First-principles data

The etch step (*O)3SiF + HF(g) + NH3(g) → (*O)2SiF2 + *OH + NH3(g) (HF breaking the Si-O back bond, with NH3 as the proton's relay) on α-quartz SiO2(10-10) with 7.6 × 10¹⁴ vicinal silanols cm⁻² (1.31 nm² cell) was studied in HSE06-D3(BJ)//r2SCAN+rVV10 (remark: not checked against measurements; a proton is already shared or passed in the adsorbed state; the reference surface relaxed to a lower form), where its E_coads (both molecules before reaction, negative when bound) equals -1.98 eV.